Formula & Symmetry & Case & lab value & Functional & Remark & Result \\
\hline
GaMn$_{2}$Si & Pmn2$_{1}$ & - & - & PBE & doubtful & density of states within about 0.2 eV of the Fermi level 0.760 states/eV per atom \\
(100) BaTe$_{3}$ surface & P$\bar{4}$2$_{1}$m & 4.0 Å slab & - & PBEsol & - & ionization potential 4.35 eV \\
(11$\bar{2}$0) Al$_{2}$As$_{3}$Ga$_{2}$Sb surface & R3m & 10.4 Å slab & - & PBE & - & ionization potential 4.93 eV \\
S$_{3}$SeW$_{2}$ & Pm & sheet, layer number N = 1 & - & MACE-MPA-0+D3(BJ) (machine-learned potential) & - & energy of formation -0.76 eV per atom \\
MnFe & Pm-3m & - & - & r2SCAN & - & net moment 3.17 μB per atom \\
A15 GeNb$_{3}$ & Pm$\bar{3}$n & W at the Nb position (W$_{Nb}$), 1 out of 24 & - & r2SCAN & doubtful & density of states within about 0.4 eV of the Fermi level 0.896 states/eV per atom \\
(100) CoCuV surface & I4mm & 6.0 Å slab & - & MACE-MPA-0 (machine-learned potential) & - & surface energy 2.20 J/m² \\
Mg$_{2}$S$_{3}$Sb$_{2}$Se$_{3}$ & - & sheet & - & PBE0@PBE & doubtful & ionization potential 6.84 eV \\
GaInN$_{4}$ScY & P2/m & - & - & LDA & - & density 6.639 g/cm³; mean distance to the nearest neighbour 2.256 Å; lattice constant a 5.443 Å; lattice constant b 3.251 Å; lattice constant c 5.644 Å; β of the conventional cell 110.4 ° \\
(100) PbFCl-type BaClH surface & - & 4.3 Å slab & - & HSE06@PBE & - & calculated band gap 4.99 eV \\
(11$\bar{2}$0) Ge$_{2}$Se$_{3}$Sn surface & P3m1 & 8.0 Å slab & - & HSE06 & - & calculated band gap 1.15 eV \\
AuI$_{4}$Li & P2$_{1}$/c & sheet, layer number N = 1 & - & PBE+D3(BJ) & - & ionization potential 6.05 eV \\
wurtzite SeZn & - & As at the Se position (As$_{Se}$), 1 out of 18 & undoped SeZn (wurtzite, P63mc): band gap 2.83 eV & PBEsol & - & calculated widest gap near the Fermi level 1.157 eV; calculated gap between filled and empty levels 0.000 eV \\
Ag$_{5}$AuInSn & I2$_{1}$2$_{1}$2$_{1}$ & - & - & PBEsol & - & mean distance from Au to its 12 nearest neighbours 2.943 Å \\
Co4Si3Ge & R3 & - & - & vdW-DF-cx & - & volume 11.1 Å³ per atom \\
Hf$_{3}$N$_{8}$Nb$_{5}$ & Pmm2 & neutral Nb vacancy (V$_{Nb}$) (site 3 of 4), supercell size: 32 atoms & - & PBEsol & - & mean outward shift of the defect site's first shell of neighbours 0.068 Å; largest shift of a host atom 0.097 Å \\